With SevenNet-l3i5 (machine-learned potential), we obtain for ReMoVSe5Te (Cm) (remark: doubtful: it includes the strain energy of another functional's geometry) a mixing enthalpy with respect to Cm Mo2VSe5Te and Cm Re2VSe5Te of 15.97 meV/atom.